Computed values

compound & symmetry & system & functional & remark & result \\
\hline
clean W(110) surface & - & reaction [C5H4N]* + HfCp2Me2 → Me* + [C5H4N]Hf(C5H5)2Me* (HfCp2Me2 = bis(cyclopentadienyl)dimethylhafnium) at a full inhibitor layer of pyridine (bound by pyridine → C5H4N* + ½ H2; 4.7 per nm²), less one molecule per cell,, 1.48 nm² cell & rev-vdW-DF2//r2SCAN+rVV10 & not checked against measurements; from a constrained structure, not a true saddle & transition-state energy relative to the separated reactants 1.07 eV; activation barrier relative to the adsorbed state 2.11 eV \\
isolated Al atom on substrate-free 1H-WSe2 single layer with two side-by-side through-thickness Se divacancies & - & - & RPBE on r2SCAN+rVV10 geometries & not checked against measurements; leaving the opening costs more & through-sheet diffusion barrier from where the atom lands 0.69 eV; ΔE‡ for passage through the sheet from the most stable site 0.69 eV \\
cubic Sc2O3 & Ia-3 & F on O's site, charge -1, atom: F with 4 Sc at 2.14 to 2.60 Å and 4 O at 2.67 to 2.76 Å, part of the defect & r2SCAN ΔSCF & such values missed their lab check, which had only other elements & F 1s BE shift referenced to the fluorine-on-oxygen defect with charge +1 -0.86 eV; initial-state component of the F 1s XPS chemical shift, referenced to fluorine substituting for oxygen in the +1 charge state -0.76 eV; final-state component of the F 1s CLS (vs. F_O with q = +1) -0.10 eV \\
diamond cubic silicon & Fd-3m, No. 227 & substitutional S dopant (SSi), in the growth that favours it most, with chemical potentials relative to the elements of -1.14 eV for S and 0 eV for Si & r2SCAN with HSE06 band edges & not checked against measurements & formation energy in the +2 charge state with the Fermi level at the valence band maximum 1.36 eV; formation energy in the +1 charge state with the Fermi level at the valence band maximum 1.77 eV; formation energy in the 0 charge state with the Fermi level at the valence band maximum 2.60 eV; formation energy for EF in the middle of the band gap 2.34 eV \\